Simulation summary

| formula | space group | case | theory | remark | result |
|---|---|---|---|---|---|
| a-SiO₂ functionalized with OH at 4.1 groups/nm² | - | C atom (in C3H6O; bonded to 3 H and C; C-C 1.51 Å) of reacted acetone (inserted into a surface Si-O bond), adsorption density 0.69 nm⁻² | PBEsol ΔSCF on r2SCAN+rVV10 geometries | not checked against measurements; one small patch, and a learned potential made the glass; the surface is metastable, as it has a lower form; other products may be lower | core-level C 1s binding-energy shift (relative to C bonded to 3 H and C in gaseous acetone) -0.74 eV |
| amorphous 1:3:6 indium-gallium-zinc oxide | - | O atom (bonded to 1 In and 3 Zn; 3.22 Å from the defect) at an O vacancy holding one H (charge -1; as H on metal; the missing O was bonded to 1 In, 1 Ga and 1 Zn; nearest metals Ga at 2.1 Å, Zn at 2.3 Å, Zn at 3.1 Å, In at 3.4 Å and Zn at 3.5 Å) | DFT (r2SCAN) | not checked against measurements; a learned potential made the glass; it may ionize in a larger cell; metals trap two of the electrons, and in HSE06 such forms are almost never as stable as charge +1; without the cell's charged background, about 0.2 eV higher per unit of positive charge; with the core hole its sign may differ | ΔEB(O 1s, initial state) with respect to the pristine-film O average -0.28 eV; initial-state O 1s core-level shift (CLS) from the same atom's binding energy in the pristine structure -0.23 eV |
| Ge(100)-(2×1) with one OH and one H per dimer, all OH on the same side of the dimer row | - | reaction O-H* + Hf(NEtMe)4 → O-Hf(NEtMe)3* + HNEtMe (first ligand exchange), 1.28 nm² supercell | rev-vdW-DF2//r2SCAN+rVV10 | not checked against measurements; crowded by its periodic images | adsorption energy prior to reaction, negative for binding -1.20 eV |
| CO₂ on C-precovered Ir(111) (3.9 C/nm²) | - | supercell area of 1.03 nm² | optB88-vdW//rev-vdW-DF2 | the same calculation in rev-vdW-DF2 missed its lab check on clean surfaces; the search may have missed a lower arrangement of the layer | E_ads (negative if bound) -0.26 eV; ΔΔE_ads vs. clean surface (positive = weaker binding) -0.03 eV |
| the reaction SiH3OC(CH3)(CHC(CH3)(O))* → acac* + SiH3* on Co(0001) | - | acac: acetylacetonate | harmonic transition-state theory on rev-vdW-DF2 | this method missed its lab check on barriers; a lower, chelated state may have been missed; the path may rise further; it probably has a faster way to split; only an estimate, as no saddle converged; further bonds break past the saddle | log10 kf(200 °C) in s⁻¹ 10.9; log10 kf(300 °C) in s⁻¹ 11.1; log10 kf(400 °C) in s⁻¹ 11.3 |
| Ti_2 cluster supported on a WS₂ monolayer | - | lowest-energy isomer identified, without surface reaction | DFT (PBEsol) | the same calculation in r2SCAN+rVV10 missed its lab check; rests on an intact structure that is metastable against reacting with the surface | binding energy per atom relative to isolated adatoms (positive = bound) 0.82 eV; detachment energy of one atom to an isolated adatom 1.64 eV; energy per atom relative to the bulk metal 2.49 eV; binding energy per atom relative to free atoms (positive = bound) 3.33 eV |
| gas-phase reaction Ni(EtCp)2 → Ni(cyclo[C(CH2)CHCHCHCH])(EtCp) + CH3 | - | - | PBE0-D3(BJ) | not checked against measurements | enthalpy change for the reaction at 298 K 290.2 kJ mol⁻¹; ΔS_reaction (T = 298 K, P = 1 bar) 161 J/(mol K) |
| Si–H bond scission by HF(aq) in the SiH₂(SiH₃)–H cluster model of Si | - | 1 M etchant, +3 explicit H2O, direct reaction, no adduct formed | PBE0-D3(BJ)/SMD//B3LYP-D4 | this method missed its lab check | Gibbs free energy barrier at 25 °C (largest rise from the reactants or any preceding minimum) 85.9 kJ mol⁻¹; per-bond log10 TST rate (rate in s⁻¹) for 1 M etchant at T = 25 °C -2.2 |
| nickel disilicide (NiSi₂) | Fm3̄m, No. 225 | freestanding 0.62-nm-thick (111)-oriented thin film, 6 atomic planes, both sides ending in Si 0.78 Å above the adjacent Ni plane as cut, ordered O overlayer adsorbed on the upper side at 8 atoms nm⁻², current in the [12̄1] direction at 300 K | PBEsol on rescaled r2SCAN geometries | not checked against measurements | width-normalized ballistic conductance at ΔEF = -0.2 eV 2.44 G₀/nm; width-normalized ballistic conductance at ΔEF = -0.1 eV 2.58 G₀/nm; width-normalized ballistic conductance at ΔEF = +0.1 eV 3.70 G₀/nm; width-normalized ballistic conductance at ΔEF = +0.2 eV 4.21 G₀/nm |
| amorphous organosilicate dielectric (SiCOH) containing one -CH3 group per silicon atom (simulated as Si₂₂C₂₂O₃₃H₆₆) | - | reaction Si-CH3 + H2O → Si-OH + CH4 of one molecule with one Si-CH3 bond, at one 1.83 Å bond picked for a low product, with the attacked Si bonded to 3 O and 1 C, and the leaving C to 3 H and 1 Si at angles of 108°, 111° and 113° to the bond, with the molecule beside it, before it reacts | r2SCAN+rVV10 | the glass is a bond-switching model | net Bader charge of the silicon atom under attack 3.16 e; net atomic charge of the leaving C from Bader analysis -0.78 e; Bader charge q of the O from the incoming molecule -1.30 e; net Bader charge on the transferring H 0.62 e |
| wurtzite GaN containing 33.3 at.% lutetium relative to total cations | - | (0001) film, 0% epitaxial strain, one Ga₃₂Lu₁₆N₄₈ SQS supercell | DFT (r2SCAN) | not checked against measurements | longitudinal bulk acoustic wave velocity along the c axis, open circuit 5.72 km/s |
| palladium silicide (Pd₂Si) | P6̄2m, No. 189 | freestanding [21̄1̄0]-oriented nanowire, 0.47 nm in diameter,, 8-atom Pd₅Si₃ repeat unit, competing spin configuration, largest moment 0.09 μB, sum of moments 0.48 μB | PBEsol on rescaled r2SCAN geometries | partly reconstructed from the ideal cut; functionals differ widely on its moments | energy per 8-atom cell relative to the nonmagnetic state 0.002 eV |
| monoclinic β polymorph of Ga₂O₃ (C2/m) with Ga-site Nb doping (site fraction 8.33%, dopant density 3.2×10²¹/cm³) | - | uncharged dopants in a regular array, each next to 6 oxygen atoms, r2SCAN lattice as before doping, mirror-only site symmetry, SOC ignored | HSE06 on r2SCAN geometries | not checked against measurements; other states lie between the host-like edges | calculated eigenvalue gap between occupied and empty bands of the doped system on the k-mesh used 0.105 eV |
| NH₃ on unpassivated Si(111) (2×2) with adatoms and rest atoms | - | adsorbed as the whole molecule, 0.65 per square nanometre | r2SCAN+rVV10 | - | Bader net charge on the adsorbed molecule or its fragments 0.04 e; adsorption-induced vacuum level shift -1.25 eV |
| CoGa₃ | P4₂/mnm, No. 136 | geometry optimized at the r²SCAN level | hybrid DFT (HSE06) | - | mean Fermi velocity vF 6.02 ×10⁵ m/s |
| pseudomorphic Rh film on the bare W-terminated WC(0001) surface | - | 2 ML coverage | r2SCAN+rVV10 | - | work function (WF) 4.88 eV; minimum interatomic distance between the first monolayer and substrate W 2.66 Å; first-layer Bader charge per atom -0.32 e; abs(ms) per atom in the topmost layer, Hirshfeld partitioning 1.28 μ_B; d-band center of the top layer relative to the Fermi level -1.55 eV |
| surface-hydroxylated m-HfO₂(1̄11) (2.3 OH_t and 2.3 OH_br per nm²) | - | F atom (in CHF; bonded to C) of reacted CF2 (split into CHF (with H from the slab, on O) and F (on Hf)), adsorption density 0.76 nm⁻² | r2SCAN on r2SCAN+rVV10 geometries | other products may be lower; less sure, as electrons probably drifted into a level that the hole pulls down | final-state partial charge on F from Bader analysis, including the charge of the core hole 0.07 e; extra electrons in the adsorbate's Bader volumes with the core hole relative to the ground state (overestimate of charge transfer) 0.35 |
| gas-phase reaction [AlMe2(OMe)]2 → 2 AlMe2(OMe) | - | - | a collision-limit estimate on r2SCAN-D4//PBE0-D3(BJ) | not checked against measurements | upper bound on log10(k∞/s⁻¹) at 200 °C -6.8; upper bound on log10(k∞/s⁻¹) at 300 °C -2.1; upper bound on log10(k∞/s⁻¹) at 400 °C 1.1 |
| bare MgO(100) surface | - | reaction Mg(hfac)* + Hhfac(g) → Mg(hfac)2* + H* (on O) at a top Mg atom (originally bonded to 5 O), 1.41 nm² supercell | HSE06-D3(BJ)//r2SCAN+rVV10 | not checked against measurements; a state may be metastable; crowded by its periodic images | ΔE_rxn for the ligand-uptake step -1.37 eV |
| InGaZnO₄ (amorphous, quench rate = 3 K/ps) | - | O atom (bonded to 2 In, 1 Ga and 1 Zn; 3.22 Å from the defect) at interstitial H (charge -1; as a hydroxyl; nearest metals Ga at 2.4 Å, In at 2.5 Å, In at 2.8 Å, In at 3.2 Å and Zn at 3.3 Å) | DFT (r2SCAN) | such values missed their lab check; a learned potential made the glass; it may ionize in a larger cell; metals trap two of the electrons, and in HSE06 such forms are almost never as stable as charge +1; includes a lasting rearrangement of the glass; the sign means little, as η is near 1 | ¹⁷O quadrupolar coupling constant C_Q 1.97 MHz; quadrupole asymmetry parameter η 0.93 |
| an isolated pair of neutral C and Cl atoms | - | lowest electronic state found, classical scattering by the repulsive part of the potential, by centre-of-mass energy | scalar-relativistic MP2 | not checked against measurements | MTCS at 100 eV 2.01 Å²; MTCS at 300 eV 1.06 Å²; MTCS at 1000 eV 0.423 Å²; MTCS at 3000 eV 0.161 Å² |
| bare (0001)-oriented ruthenium surface | - | C atom (in C2H5Zn; bonded to 2 H, C and Zn) of the adsorbed product of the step ZnEt2 → ZnEt* + Et*, adsorption density 0.99 nm⁻² | RPBE ΔSCF on r2SCAN+rVV10 geometries | its lab check passed, but had no case like this; the product may have lower forms; a charge-transfer final state, so the main line may lie higher | binding energy Eb of the carbon 1s level with respect to the Fermi energy after calibration to one experimental line 283.06 eV |
| gas-phase reaction V(iPr)4 → V(iPr)3 + iPr | - | - | a collision-limit estimate on ωB97M(2)//PBE0-D3(BJ) | not checked against measurements | upper bound on log10(k∞/s⁻¹) at 200 °C -2.6; upper bound on log10(k∞/s⁻¹) at 300 °C 1.3; upper bound on log10(k∞/s⁻¹) at 400 °C 4.1 |
| C-type yttrium oxide | - | Sb substituting for Y (Sb_Y), charge -2, on the Y site with 6 O at 2.25 to 2.33 Å, atom: O with 1 Sb at 2.11 Å and 3 Y at 2.20 to 2.32 Å, 2.1 Å from the defect | PBEsol ΔSCF on r2SCAN geometries | such values missed their lab check | ΔBE(O 1s) vs. defect-free bulk -0.28 eV |
| reaction LuOF(g) → LuF(g) + O(g) | - | - | B2GP-PLYP-D3(BJ)//ωB97X-D3(BJ) | not checked against measurements | bond dissociation energy (BDE) at 0 K 5.07 eV |
| gaseous MoF3Cl2 | - | name: dichlorotrifluoromolybdenum | binary-encounter-Bethe (BEB) theory on Hartree-Fock orbitals with an ωB97M-V threshold | not checked against measurements; its ionization threshold is unsure; Hartree-Fock's electronic state may differ from DFT's | total electron impact ionisation cross-section at 100 eV 11.8 Å²; total electron impact ionisation cross-section at 200 eV 10.1 Å²; total electron impact ionisation cross-section at 500 eV 6.35 Å²; total electron impact ionisation cross-section at 1000 eV 3.96 Å² |
| an isolated pair of neutral W and Pb atoms | - | lowest electronic state found, relative to the separate atoms | scalar-relativistic r2SCAN | not checked against measurements | pair potential V(r) at r = 0.45 Å 7973.0 eV; pair potential V(r) at r = 0.5 Å 5542.1 eV; pair potential V(r) at r = 0.6 Å 2858.7 eV; pair potential V(r) at r = 0.7 Å 1592.1 eV; pair potential V(r) at r = 0.8 Å 927.2 eV; pair potential V(r) at r = 0.9 Å 559.9 eV |
| amorphous 3:1:1 indium-gallium-zinc oxide | - | O atom (bonded to 2 In and 1 Ga at 1.80 to 2.12 Å), defect-free quenched configuration #1 | DFT (r2SCAN) | such values missed their lab check; a learned potential made the glass | ¹⁷O quadrupolar coupling constant C_Q 5.30 MHz; quadrupole asymmetry parameter η 0.57 |
| surface reaction HI(ads) → H(ads) + I(ads) on N/Ti-terminated TiN(100) | - | - | RPBE//rev-vdW-DF2 | not checked against measurements | ΔE of reaction with adsorbates at infinite separation -1.29 eV |
| reaction Mo((CH3)3CN)2(N(CH3)2)2(g) + 2 BH3(g) → Mo(s) + 2 BH2N(CH3)2(g) + 3 C2H4(g) + 2 HCN(g) + 3 H2(g) | - | - | rev-vdW-DF2 | this method missed its lab check, putting depositions too far uphill | electronic energy of reaction 3.39 eV; Gibbs free energy change at 200 °C for gaseous reactants and products each at 1 bar -2.17 eV; Gibbs free energy change at 300 °C for gaseous reactants and products each at 1 bar -3.17 eV; Gibbs free energy change at 400 °C for gaseous reactants and products each at 1 bar -4.17 eV |
| INT2 structure on the aqueous-phase pathway for Si–Ge scission of SiH₂(OH)-Ge(SiH₃)₃ (a molecular model of SiGe) by the HF₂⁻ anion | - | 3 further explicit waters, etchant at 1 mol/L, associative path; at this point: with the bond broken and a new group on the center | B3LYP-D4/C-PCM | - | interatomic distance r(Si-Ge) for the bond to the departing group 4.783 Å; d(Si–F) of the new bond 1.631 Å; ∠(new bond, bond to LG) 147 deg |
| the reaction Zr(CH3NCH2)* → Zr* + CH3NCH2* on Si-terminated ZrSi2(021) (axes c < a < b) | - | - | r2SCAN+rVV10//rev-vdW-DF2 | this method puts whole depositions too far uphill | ΔE of reaction with adsorbates at infinite separation 0.07 eV |